Calculated properties

Q: What does r2SCAN give for Ru4Zr2HfGe2Si2 (No. 71)?
A: The enthalpy of formation is -0.77 eV/atom.

Task: estimate the PBEsol result for AgLa4O7 (No. 12).
Answer: enthalpy of formation -2.98 eV/atom

Task: estimate the HSE06 result for ordered CuAl0.5In2.5P2S2 (No. 121).
Answer: enthalpy of formation -0.52 eV/atom

Q: What does r2SCAN+rVV10 give for IrMn2N (No. 187) (remark: doubtful: it includes the strain energy of another functional's geometry)?
A: The enthalpy of formation is -0.18 eV/atom.

Task: estimate the LDA result for ordered Cs2Sr0.5Ca0.5MgBi2 (No. 1) (remark: doubtful: it includes the strain energy of another functional's geometry).
Answer: enthalpy of formation -0.72 eV/atom

Q: What does rVV10 give for TiZrSe2Te2 (C2/m)?
A: The enthalpy of formation is -0.96 eV/atom.

Q: What does r2SCAN give for MoTi3Si4 (No. 6)?
A: The enthalpy of formation is -0.66 eV/atom.

Q: What does PBEsol give for Pb3MgTeSe3 (No. 6)?
A: The enthalpy of formation is -0.62 eV/atom.